Calculated properties

HfSnS4 [P-4m2] by PBEsol → formation energy -0.90 eV per atom